{"formula": "initially clean monoclinic HfO2(-111) with 1.5 × 10¹⁴ O atoms per cm² replaced, each by 2 Br atoms", "case": "surface area of 1.31 nm² per cell", "xc": "HSE06//r²SCAN+rVV10", "slab VBM vs. vacuum [eV]": -7.53, "CBM of the slab vs. vacuum [eV]": -2.64}
{"formula": "HfSiO4", "sg": "I41/amd", "case": "B on Si's site, in the growth that favours it most, with chemical potentials relative to the elements of -4.8 eV for B and -7.1 eV for Si", "xc": "r²SCAN with HSE06 band edges", "remark": "not checked against measurements", "energy of formation for net charge +1 with the electron chemical potential at the VBM [eV]": 1.36, "energy of formation for net charge -1 with the electron chemical potential at the VBM [eV]": 3.32, "formation energy for EF in the middle of the band gap [eV]": -0.30}
{"formula": "one Hf atom on free-standing monolayer 1H-WS2 with two S vacancies, one in each face and as close as they can be", "case": "at the transition state for passing through", "xc": "r²SCAN+rVV10", "structural deformation energy of the sheet [eV]": 9.59}
{"formula": "fluorinated β-Ga2O3(010), with 2.9 terminal F and 8.7 bridging F per nm²", "case": "etch step HF(g) → F (on 1 Ga) + H (on 1 O) (HF splitting its H-F bond, starting over Ga and O), 1.37 nm² cell", "xc": "transition-state theory on rev-vdW-DF2//r²SCAN+rVV10", "remark": "not checked against measurements; a higher saddle may lie on the way; the surface is metastable, as it has a lower form", "log₁₀ of the barrier-crossing rate (s⁻¹ per free site) from the gas phase at 600 °C and 1 Torr": 3.3, "base-10 logarithm of the first-order rate constant in s⁻¹ for reaction of the adsorbed reactant at 25 °C": -3.0, "base-10 logarithm of the first-order rate constant in s⁻¹ for reaction of the adsorbed reactant at 250 °C": 3.9, "base-10 logarithm of the first-order rate constant in s⁻¹ for reaction of the adsorbed reactant at 600 °C": 7.6}